First-principles data

* 4H-SiC, interstitial O atom adjacent to an interstitial N atom, 4H polytype, charge 0, spin 1/2, about Cs symmetry, nucleus: C with 4 Si at 1.84 to 1.93 Å, 3.14 Å from the atom with the most spin, mean of 2 alike: HSE06 (remark: this charge is never the stable one) ¹³C isotropic hyperfine parameter a$_{iso}$ 26.7 MHz, dipolar ¹³C hyperfine coupling constant T (A∥ = a$_{iso}$ + 2T) 3.92 MHz, spin density integrated over the atom's Voronoi cell 0.036 electrons, integrated s spin density inside the atomic PAW sphere 0.004 electrons, site-projected net spin of p character (PAW sphere) 0.021 electrons
* diamond (C), interstitial H atom adjacent to a C interstitial, charge 0, spin 1/2, about Cs symmetry, nucleus: C with 4 C at 1.41 to 1.58 Å, 1.41 Å from the atom with the most spin: r2SCAN on HSE06 geometries (remark: in a test radical the isotropic part was over 25% off the all-electron value) ¹³C isotropic hyperfine parameter a$_{iso}$ -27.0 MHz, dipolar ¹³C hyperfine coupling constant T (A∥ = a$_{iso}$ + 2T) -1.35 MHz